According to SevenNet-0 (machine-learned potential), Zr2CoNiGe2 (P21/c) (superlattice, 2/2 stacking) has a heat of formation of -0.8 eV atom⁻¹.
According to HSE06, Ti2Co4IrPt (P4/mmm) (1 + 1 superlattice) has a near-Fermi-level density of states (DOS, window half-width ≈ 0.4 eV) of 0.356 states/eV per atom.
According to LDA, AgCdInS3 (Cm) (remark: doubtful: it includes the strain energy of another functional's geometry) has a heat of formation of -0.5 eV atom⁻¹.
According to PET-OMat-S (machine-learned potential), Ca2Pd2Al2SiGe (Pm) (superlattice, 1/1 stacking) has a cell volume per atom of 21 A^3/atom.
At the PBEsol level, Cr3Co (Pm-3n) shows a heat of formation of 0.0 eV atom⁻¹.
According to PBEsol, TiNi2Ge2 (I4/mmm) has a near-Fermi-level density of states (DOS, window half-width ≈ 0.4 eV) of 0.763 states/eV per atom.
According to PBEsol, Ge4N4SO (Cm) has an electron effective mass m* of 0.28 mₑ.
At the r2SCAN level, Ti4ZnGaN2 (P-6m2) (superlattice, 1/1 stacking) shows a heat of formation of -1.3 eV atom⁻¹.